At the LAK level, interstitial N in a stack of monoclinic HfO2(010) between Pt(111) electrodes (1.2 Å from the electrode's outer plane at interface 1, 9.4×10¹³ per cm²) (remark: one site in one model; run without spin; not checked against measurements) shows a formation energy at the electrode's Fermi level (against N2 molecules) of 0.58 eV.
According to r2SCAN meta-GGA, interstitial O in a TiN(111)/m-HfO2(001)/TiN(111) stack (0.9 Å from the electrode's outer plane at interface 1, 6.3×10¹³ per cm²) (remark: one site in one model; not checked against measurements) has a formation energy at the electrode's Fermi level (against O2 molecules) of -5.35 eV.
At the HSE06 hybrid DFT level, oxygen vacancy in W(110)/a-HfO2/W(110) stack (7.4 Å from the electrode's outer plane at interface 1, in the amorphous HfO2, at a site bonded to 3 Hf, 8.8×10¹³ per cm²) (remark: one site in one model; only metastable here; includes a wider rearrangement of the stack; a lone defect's would differ; not checked against measurements) shows a formation energy at the electrode's Fermi level (against O2 molecules) of 5.64 eV, a scavenging energy to move this site's O into the electrode (negative if favourable) (between the electrode's inner atoms) of 6.16 eV and an energy to move this site's O to the nearer interface (negative if favourable) of 1.27 eV.
At the r2SCAN meta-GGA level, substitutional aluminum on the hafnium site in a monoclinic HfO2(010) capacitor with two Mo(110) electrodes and 5.6 extra oxygen atoms per square nanometer (8.0 Å from the electrode's outer plane at interface 1, in the monoclinic HfO2, at a site bonded to 7 O, 9.4×10¹³ per cm²) (remark: one site in one model; not checked against measurements) shows a formation energy at the electrode's Fermi level (against fcc Al and hcp Hf) of 2.37 eV.
At the r2SCAN meta-GGA level, F on O's site in a stack of amorphous SiO2 between TaN(001) electrodes with 4.0 more O per nm² (2.5 Å from the electrode's outer plane at interface 1, at a site bonded to 1 Si + 1 Ta, 8.0×10¹³ per cm²) (remark: one site in one model; not checked against measurements) shows a formation energy at the electrode's Fermi level (against F2 molecules and O2 molecules) of 0.30 eV.
At the GGA-PBEsol level, an O vacancy in a stack of amorphous SiO2 sandwiched between Mo(110) electrodes, with an excess of 1.8 O per nm² (1.6 Å from the electrode's outer plane at interface 2, at a site bonded to 3 Mo + 1 Si, 8.9×10¹³ per cm²) (remark: one site in one model; only metastable here; includes a wider rearrangement of the stack; not checked against measurements) shows a formation energy at the electrode's Fermi level (against O2 molecules) of 4.08 eV and a scavenging energy to move this site's O into the electrode (negative if favourable) (between the electrode's inner atoms) of 3.15 eV.
At the HSE06 hybrid DFT level, Mg on Hf's site in a stack of monoclinic HfO2(001) between Ti3AlC(001) electrodes (2.9 Å from the electrode's outer plane at interface 1, at a site bonded to 6 O, 7.5×10¹³ per cm²) (remark: one site in one model; run without spin; a hybrid's energy for a metal is a doubtful reference; not checked against measurements) shows a formation energy at the electrode's Fermi level (against hcp Mg and hcp Hf) of 0.24 eV.
According to HSE06 hybrid DFT, La occupying one Zr site in a stack of orthorhombic-phase Hf0.5Zr0.5O2 between (111)-oriented TiN electrodes (2.5 Å from the electrode's outer plane at interface 1, at a site bonded to 6 O, 6.3×10¹³ per cm²) (remark: one site in one model; run without spin; a hybrid's energy for a metal is a doubtful reference; not checked against measurements) has a formation energy at the electrode's Fermi level (against double hcp La and hcp Zr) of -1.00 eV.
At the r2SCAN meta-GGA level, O on N's site in a stack of monoclinic HfO2(001) between TaN(001) electrodes (in the electrode's outer plane at interface 1, at a site bonded to 5 Ta, 7.5×10¹³ per cm²) (remark: one site in one model; not checked against measurements) shows a formation energy at the electrode's Fermi level (against O2 molecules and N2 molecules) of -1.40 eV.
According to LAK, Cl at the position of one O atom in amorphous Al2O3 between Mo(110) electrodes (9.0 Å from the electrode's outer plane at interface 2, in the amorphous Al2O3, at a site bonded to 3 Al, 8.9×10¹³ per cm²) (remark: one site in one model; the defect moves or rebonds away from this site; includes a wider rearrangement of the stack; a lone defect's would differ; not checked against measurements) has a formation energy at the electrode's Fermi level (against Cl2 molecules and O2 molecules) of 3.65 eV.
According to GGA-PBEsol, C-for-O substitution in a monoclinic ZrO2(010) stack with TiN(001) electrodes on both sides and 5.5 extra O per nm² (0.8 Å from the electrode's outer plane at interface 1, at a site bonded to 1 Ti + 2 Zr, 9.2×10¹³ per cm²) (remark: one site in one model; the defect moves or rebonds away from this site; includes another atom's leaving its site; includes a wider rearrangement of the stack; not checked against measurements) has a formation energy at the electrode's Fermi level (against graphite and O2 molecules) of 4.32 eV.
According to HSE06 hybrid DFT, the O site occupied by F in a stack of amorphous SiO2 between two Ru(0001) contacts with an extra 1.1 O per nm² (2.4 Å from the electrode's outer plane at interface 1, at a site bonded to 1 Ru + 1 Si, 10.5×10¹³ per cm²) (remark: one site in one model; run without spin; not checked against measurements) has a formation energy at the electrode's Fermi level (against F2 molecules and O2 molecules) of -0.84 eV.
At the HSE06 hybrid DFT level, an O vacancy in a stack of orthorhombic Hf0.5Zr0.5O2 between W(001) electrodes with 6.0 more O per nm² (1.4 Å from the electrode's outer plane at interface 2, at a site bonded to 1 Hf + 2 W, 7.5×10¹³ per cm²) (remark: one site in one model; the defect moves or rebonds away from this site; includes another atom's leaving its site; not checked against measurements) shows a formation energy at the electrode's Fermi level (against O2 molecules) of 3.64 eV, a scavenging energy to move this site's O into the electrode (negative if favourable) (between the electrode's inner atoms) of 3.93 eV and an energy to move this site's O to the nearer interface (negative if favourable) of 0.59 eV.
At the LAK level, O-for-N substitution in the TiN(001)/a-SiO2/TiN(001) stack (excess O: 1.7 nm⁻²) (4.2 Å inside the electrode from interface 2, at a site bonded to 6 Ti, 8.6×10¹³ per cm²) (remark: one site in one model; not checked against measurements) shows a formation energy at the electrode's Fermi level (against O2 molecules and N2 molecules) of -1.55 eV.